Calculated properties

formula, symmetry, functional, electron DOS mass mde [m0], 300 K effective density of conduction-band states NC [cm^-3], energy difference between the first and second conduction bands [eV], effective mass of holes [m0], DOS effective mass m*_DOS (holes) [m0], effective valence band density of states (300 K) [cm^-3]
Ag(C6H6N4)(PF6), P-1, r2SCAN+rVV10, 3.6, 1.7e+20, 0.57, 2.3, 3.9, 1.9e+20